DFT results

## CoMnPt in No. 107, (100) in-plane biaxial strain of +0.5%
SevenNet-0 (machine-learned potential) results
energy relative to the unstrained cell: -0.140 meV/atom
mean in-plane stress, positive in tension: -0.075 GPa

## double perovskite La₂LiO₆Ta, (001) in-plane biaxial strain of +2%
DFT-PBEsol results
energy relative to the unstrained cell: 4.505 meV/atom
mean in-plane stress, positive in tension: 2.966 GPa

## hcp gold in No. 194, [1-100]–[0001] shear strain: +5.4%
DFT-r2SCAN results
remark: doubtful
energy relative to the unstrained cell: 3.993 meV/atom

## ScPb2NbO6 in Pmm2, -4.5% biaxial strain in the (010) plane, other dimensions held
SevenNet-l3i5 (machine-learned potential) results
energy relative to the unstrained cell: 50.21 meV/atom
mean in-plane stress, positive in tension: -14.13 GPa

## CeCo₄Si₄Y in No. 12, (001) in-plane biaxial strain of -1%
DFT (LDA) results
energy relative to the unstrained cell: 2.860 meV/atom
mean in-plane stress, positive in tension: -3.162 GPa

## NiAs-type titanium arsenide, (0001) biaxial strain, ε_∥ = +1.6%, ε_⊥ = 0
PET-MAD-S 1.6 (machine-learned potential) results
energy relative to the unstrained cell: 6.635 meV/atom
mean in-plane stress, positive in tension: 3.645 GPa

## TaVSn2S6TeSe in P3m1, +1.6% biaxial strain in the (0001) plane
vdW-DF-cx results
remark: doubtful: it includes the strain energy of another functional's geometry
energy relative to the unstrained cell: 13.72 meV/atom

## ordered AlAs₀.₄Sb₀.₆ in No. 119, (001) biaxial strain, ε_∥ = +1.5%, ε_⊥ = 0
DFT-PBEsol results
energy relative to the unstrained cell: 4.765 meV/atom
mean in-plane stress, positive in tension: 1.897 GPa

## ordered Sc₀.₈In₀.₂N in No. 12, (001) in-plane biaxial strain of -1%
SevenNet-l3i5 (machine-learned potential) results
energy relative to the unstrained cell: 2.921 meV/atom
mean in-plane stress, positive in tension: -4.041 GPa

## Ba₂S₆TiV in No. 164, (11-20) in-plane biaxial strain of +1.5%
CHGNet 0.3.0 (machine-learned potential) results
energy relative to the unstrained cell: 1.873 meV/atom
mean in-plane stress, positive in tension: 0.861 GPa

## N₈Si₅Zr in No. 6, (010) in-plane biaxial strain of +1.5%
GFN1-xTB (tight binding) results
energy relative to the unstrained cell: 5.156 meV/atom
mean in-plane stress, positive in tension: 4.558 GPa

## NiPtTe₂ in No. 160, (0001) in-plane biaxial strain of +1.6%
PET-OMAD-S (machine-learned potential) results
energy relative to the unstrained cell: 5.419 meV/atom
mean in-plane stress, positive in tension: 2.605 GPa

## ordered Hg₀.₅Zn₀.₅Se₀.₂₅Te₀.₇₅ in No. 6, (001) biaxial strain, ε_∥ = +2%, ε_⊥ = 0
DFT-PBE results
energy relative to the unstrained cell: 6.189 meV/atom
mean in-plane stress, positive in tension: 1.713 GPa

## ordered Ge₀.₂₅Si₀.₇₅O₂ in No. 65, (001) in-plane biaxial strain of +0.5%
DFT-PBEsol results
energy relative to the unstrained cell: 0.491 meV/atom
mean in-plane stress, positive in tension: 2.384 GPa

## Fe₃Ni₅Zn₂ in No. 123, [100]–[001] shear strain: +2.25%
MACE-MPA-0 (machine-learned potential) results
energy relative to the unstrained cell: 2.021 meV/atom
shear stress: 2.442 GPa

## ordered Sn₀.₂₅Ge₀.₇₅ in No. 186, (0001) in-plane biaxial strain of +1%
DFT-r2SCAN results
energy relative to the unstrained cell: 2.027 meV/atom
mean in-plane stress, positive in tension: 1.291 GPa